Computed values

| Compound | Symmetry | Method | Net magnetic moment [μB per atom] |
|---|---|---|---|
| LaAlSi | P-6m2 | DFT (r2SCAN) | 0.00 |